According to HSE06, Lu3SeSF5 (R3m) has a theoretical min. direct gap of 3.45 eV.
At the HSE06 level, monoclinic MoNaNF3 (Cc) shows a theoretical min. direct gap of 3.86 eV.
At the HSE06 level, Al3B2P5O20 (P21) shows a theoretical min. direct gap of 7.88 eV.
At the HSE06+D3 level, monoclinic TlSbS2 (C2/c) shows a theoretical min. direct gap of 1.48 eV, a density of 6.23 g cm⁻³ and an energy relative to competing phases of 23 meV per atom. Experiment gives TlSbS2 (P-1) a smallest direct gap of 1.69 eV (300 K, reflectivity). Experiment gives TlSbS2 (weissbergite, P-1) a density of 5.79 g/cm³.
At the HSE06 level, tetragonal TlSb4F13 (I-4) shows a theoretical min. direct gap of 6.30 eV.
According to PBE, triclinic KFeO4Se (P1) has a theoretical min. direct gap of 0.96 eV.
According to HSE06, orthorhombic Sr3In2As4 (strontium indium arsenide) (Pnnm) has a theoretical min. direct gap of 0.79 eV.
At the r2SCAN level, monoclinic CrVO5P (C2/c) shows a theoretical min. direct gap of 0.69 eV.
According to PBE, tetragonal NaCuCl2 (sodium copper chloride) (I-42d) has a theoretical min. direct gap of 1.39 eV.
At the r2SCAN level, orthorhombic Sr2Cu3O5 (strontium copper oxide) (Immm) shows a theoretical min. direct gap of 0.66 eV.
At the HSE06 level, LiBi3O6 (R3) shows a theoretical min. direct gap of 2.12 eV.
At the HSE06 level, tetragonal ZnCuSiB3S8 (P-4) shows a theoretical min. direct gap of 3.54 eV.
According to HSEsol, hexagonal SrP (strontium phosphide) (P-62m) has a theoretical min. direct gap of 1.75 eV, a density of 3.57 g cm⁻³ and an energy relative to competing phases of -27 meV per atom.
At the HSE06 level, monoclinic CaFe2PtO6 (calcium iron platinum oxide) (C2/c) shows a theoretical min. direct gap of 3.14 eV and a density of 5.96 g cm⁻³.
At the r2SCAN level, Sr2CrRuO6 (R-3) shows a theoretical min. direct gap of 0.89 eV.
At the HSE06 level, Ag2YBiS4 (R-3m) shows a theoretical min. direct gap of 2.04 eV.